## hexagonal gallium nitride, Be–Zn defect pair (Be_Ga–Zn_Ga), charge -1, spin 1/2, about C1 symmetry, nucleus: Ga with 4 N at 1.94 to 1.95 Å, 1.95 Å from the atom with the most spin
HSE06 results
remark: the isotropic part lacks core polarization
principal ⁶⁹Ga hyperfine value (smallest in size): -100 MHz
principal ⁶⁹Ga hyperfine value (middle in size): -101 MHz
principal ⁶⁹Ga hyperfine value (largest in size): -104 MHz